transition-state theory on ωB97M-V//r2SCAN+rVV10 predicts that the reaction O-[C6H15Si]* + Ru(EtCp)2 → O-Ru(EtCp)* + [C6H15Si]EtCp (Ru(EtCp)2 = bis(ethylcyclopentadienyl)ruthenium) at a full inhibitor layer of butyl(dimethylamino)dimethylsilane (bound by SiMe2(nBu)(NMe2) + H* → SiC6H15* + C2H7N; 2.1 per nm²), less one molecule per cell, on amorphous SiO2 with 4.1 OH/nm² (1.45 nm² slab cell, gas phase at 10 Pa) (remark: not checked against measurements; a higher saddle may lie on the way; from a constrained structure, not a true saddle; one patch of a glass that a learned potential made; the slab has a lower form; with estimated vibrations) has a log10 of the net rate per site in s⁻¹, ignoring competing reactions (150 °C) of -40.8, a log10 of the net rate per site in s⁻¹, ignoring competing reactions (250 °C) of -33.4 and a log10 of the net rate per site in s⁻¹, ignoring competing reactions (350 °C) of -28.4.
r2SCAN+rVV10 predicts that MoO2Cl2 adsorbed on a full inhibitor layer of trimethoxy(propyl)silane (bound by Si(nPr)(OMe)3 → SiC5H13O2* + CH2O* + ½ H2; 2.0 per nm²) on Mo(110) (clean surface) (simulation cell cross-section 1.54 nm²) (remark: not checked against measurements; it binds more strongly between the inhibitors; the adsorbed precursor is ionized, so this holds only at about one per cell) has a molecular adsorption energy (negative if bound) of -1.10 eV.
DFT (LDA) predicts that polar orthorhombic (space group No. 29) ZrO2 co-substituted with Gd (6.25% of cation sites) and Ge (3.12% of cation sites) plus compensating O-site vacancies (1.56% of O sites) (unstressed, disorder represented by a single Zr29Gd2GeO63 quasirandom cell) (remark: not checked against measurements) has a Hill bulk modulus of 208 GPa and a Hill shear modulus of 88 GPa.
DFT (r2SCAN) gives an O atom (bonded to 2 Ga and 1 Zn; 2.93 Å from the defect) at interstitial H (charge -1; as H on metal; nearest metals Ga at 1.5 Å, Zn at 2.6 Å, Ga at 3.0 Å, Ga at 3.0 Å and Ga at 3.1 Å) in non-crystalline In–Ga–Zn oxide with [In]:[Ga]:[Zn] = 1:3:2 (remark: such values missed their lab check; a learned potential made the glass; usually not the lowest form at this charge) a quadrupole coupling C_Q of ¹⁷O of 4.89 MHz and a field-gradient asymmetry η of 0.28.
DD-PBE0 on HSE06 geometries gives Mo on the Hf site (MoHf) in monoclinic hafnium dioxide (charge +1, spin 1/2, about C1 symmetry, nucleus: O with 1 Mo at 1.89 Å and 2 Hf at 2.16 to 2.20 Å, 1.89 Å from the atom with the most spin) an isotropic ¹⁷O hyperfine coupling a of 3.40 MHz, an axial ¹⁷O hyperfine coupling b (A∥ = a + 2b) of -7.37 MHz, a quadrupole coupling eQVzz/h of ¹⁷O of 3.09 MHz and a net spin on the atom (in its Voronoi cell) of 0.025 electrons.
ωB97M-V/SMD//B3LYP-D4 gives the first transition state in the aqueous oxidation of the Si-H bond of Si(OSiH3)3-H (a cluster model of silicon's native oxide) by HO2⁻ (3 further explicit waters, etchant at 1 mol/L, multistep oxidation; at this point: Si-O forms) a Si-H Wiberg bond order (bond to the leaving group) of 0.84, an intrinsic atomic orbital charge on the central Si of 1.64 e, an intrinsic atomic orbital charge on the leaving H of -0.20 e and a Si-O Wiberg bond order (forming bond) of 0.15.
HSE06 ΔSCF on r2SCAN+rVV10 geometries predicts that a surface Al atom (bonded to F and 3 O; 1.6 Å below the adsorbate-free surface's top heavy atom) beside intact adsorbed EtSH on a-Al2O3 with F coverage of 7.2 nm⁻² (adsorbed at an areal density of 0.90/nm²) (remark: its lab check passed, but had no case like this; one small patch, and a learned potential made the glass; the surface is metastable, as it has a lower form; its calibration, in a metal, may not carry over; a bond of the surface opens) has a core-level Al 2p3/2 binding energy (from the vacuum level of the adsorbate-free surface, calibrated to one measured line) of 81.11 eV.
rev-vdW-DF2//r2SCAN+rVV10 predicts that the reaction HfCl4 → HfCl3* + Cl* (dissociative adsorption) on adsorbate-free β-Si3N4(0001) (periodic surface cell, 1.50 nm²) (remark: not checked against measurements; other bonds change too) has a reaction energy (from the separated reactants to the product) of -5.31 eV.